Simulation summary

We ran DFT (r2SCAN) on full-Heusler Cu2InMn and found that its site-resolved magnetic moment (Mn) is 3.98 μ_B and its site-resolved magnetic moment (In) is -0.04 μ_B.
We ran r2SCAN+rVV10 on trigonal NaTlPuBr6 (sodium thallium plutonium bromide) (P-31c, #163) and found that its site-resolved magnetic moment (Pu) is 4.03 μ_B and its site-resolved magnetic moment (Br) is -0.04 μ_B.